r²SCAN+rVV10 gives Br<sub>6</sub>ISTa<sub>3</sub> [P3m1] a volume of 25.8 Å³ per atom.